First-principles data

At the HSE06 (partly with r²SCAN force constants) + T-matrix and Boltzmann transport level, the sodium interstitial (Naᵢ) in zincite (zinc(II) oxide) (charge state +1, free-carrier scattering neglected, defect concentration 1 × 10²⁰ cm⁻³) (remark: the same calculation in r2SCAN missed its lab check on dopants that give free carriers; the defect's scattering is probably a little low; the longest shear waves are probably too slow) shows an avg. phonon-defect scattering rate (ΔIFC only, f = 0.5 THz) of 0.029 ns⁻¹ and an avg. phonon-defect scattering rate (ΔIFC only, f = 1 THz) of 0.39 ns⁻¹.

At the r²SCAN + T-matrix and Boltzmann transport level, Cr on Al's site in wurtzite AlN [P63mc] (charge -1, 4 unpaired electrons, no free-carrier scattering, 1e20 defects/cm³) (remark: this method missed its lab check on dopants that give free carriers; the defect's scattering is probably a little low; leaves out scattering by the defect's spin or reorientation) shows an avg. phonon-defect scattering rate (ΔIFC only, f = 2 THz) of 1.5 ns⁻¹, an avg. phonon-defect scattering rate (ΔIFC only, f = 3 THz) of 14 ns⁻¹, an avg. phonon-defect scattering rate (ΔIFC only, f = 4 THz) of 190 ns⁻¹, an avg. phonon-defect scattering rate (ΔIFC only, f = 6 THz) of 110 ns⁻¹, an avg. phonon-defect scattering rate (ΔIFC only, f = 8 THz) of 92 ns⁻¹ and an avg. phonon-defect scattering rate (ΔIFC only, f = 12 THz) of 89 ns⁻¹.

According to r²SCAN + T-matrix and Boltzmann transport, a substitutional rhodium impurity at the gallium site (Rh_Ga) in beta-gallia (octahedral Ga site, neutral charge state, defect concentration 1 × 10²⁰ cm⁻³) (remark: this method missed its lab check; the longest shear waves are probably too slow) has an avg. phonon-defect scattering rate (ΔIFC only, f = 1 THz) of 0.083 ns⁻¹.

According to HSE06 (partly with r²SCAN force constants) + T-matrix and Boltzmann transport, a substitutional fluorine impurity at the oxygen site (F_O) in ZnInGaO₄ (IGZO) [R3m] (ordered model, O site with 1 Ga and 3 Zn neighbors, q = +1, defect density 1e20 cm⁻³, without phonon-carrier scattering) (remark: the same calculation in r2SCAN missed its lab check on dopants that give free carriers; the defect's scattering is probably a little low; the real, disordered material conducts heat much less well) has an avg. phonon-defect scattering rate (ΔIFC only, f = 0.5 THz) of 0.011 ns⁻¹ and an avg. phonon-defect scattering rate (ΔIFC only, f = 1 THz) of 0.28 ns⁻¹.